compound  space group  case  method  remark  result
monoclinic gallium oxide  -  Fe replacing Ga (FeGa), Ga_oct site, q = +1, 2 unpaired electrons, phonon–free-carrier scattering neglected, directional average  r2SCAN + T-matrix and Boltzmann transport  this method missed its lab check on dopants that give free carriers; the defect's scattering is probably a little low; leaves out scattering by the defect's spin or reorientation; the change in the bonds probably reaches beyond the atoms calculated  defect concentration at which κ_latt(300 K) is 10% below its defect-free value 2.1e+20 cm⁻³
C  Fd-3m  interstitial Fe, charge +2, no free-carrier scattering  r2SCAN + T-matrix and Boltzmann transport  this method missed its lab check on dopants that give free carriers  defect concentration at which κ_latt(300 K) is 10% below its defect-free value 7.4e+17 cm⁻³; defect concentration at which κ_latt(300 K) is 50% below its defect-free value 9.4e+18 cm⁻³